Simulation summary

perovskite-type SrTiO3 in which barium replaces 1 of the strontium atoms in 4 formula units, (001) film at +3% biaxial strain, space group Pmm2, pseudocubic axes a ≤ b | PBEsol on r2SCAN+rVV10 geometries (remark: not checked against measurements; for one orientation of the dopants; its symmetry isn't settled) | mean Born effective charge of Ti along a 5.66 e | mean Born effective charge of Ti along b 5.66 e | mean Born effective charge of Ti along c 6.95 e | mean Born effective charge of O along a -2.77 e | mean Born effective charge of O along b -2.77 e | mean Born effective charge of O along c -3.17 e
(In, P) co-doped rutile TiO2 with 1 In and 1 P on Ti sites in 8 formula units, stress-free Cm structure, most stable atomic arrangement found, ideal rutile cell setting (a ≤ b) | PBEsol on r2SCAN+rVV10 geometries (remark: not checked against measurements) | mean Born effective charge of Ti along a 5.44 e | mean Born effective charge of Ti along b 5.44 e | mean Born effective charge of Ti along c 7.10 e | mean Born effective charge of P along a 5.12 e | mean Born effective charge of P along b 5.12 e | mean Born effective charge of P along c 5.45 e